At the PBEsol ΔSCF on r2SCAN+rVV10 geometries level, a surface Hf atom (bonded to 6 O, and to F of the adsorbate; 1.6 Å below the adsorbate-free surface's top heavy atom) beside reacted HF (split into F (on Hf) and H (on N)) on aminated m-HfO2(001) with 3.8 bridging NH2/nm² and 3.8 bridging OH/nm² (areal coverage of 0.95 per square nanometer) (remark: its lab check passed, but had no case like this; the surface is metastable, as it has a lower form; its calibration, in a metal, may not carry over; other products may be lower; less sure for a transition metal in a compound) shows a Hf 4f7/2 binding energy (referenced to the vacuum level of the adsorbate-free surface, calibrated to one measured line) of 20.65 eV.